Simulation summary

With r2SCAN on r2SCAN+rVV10 geometries, we obtain for intact adsorbed MeOH on amorphous Si3N4 with 4.3 F and 4.3 NH per nm² (coverage 0.86 per nm²) (remark: one small patch, and a learned potential made the glass; the surface is metastable, as it has a lower form) a vacuum level (VL) shift due to the adsorbate, referenced to the adsorbate-free surface of -0.48 eV.

With r2SCAN on r2SCAN+rVV10 geometries, we obtain for intact adsorbed SiMe2(NMe2)2 on bare (101) surface of anatase TiO2 (0.86 nm⁻² coverage) a vacuum level (VL) shift due to the adsorbate, referenced to the adsorbate-free surface of -1.35 eV.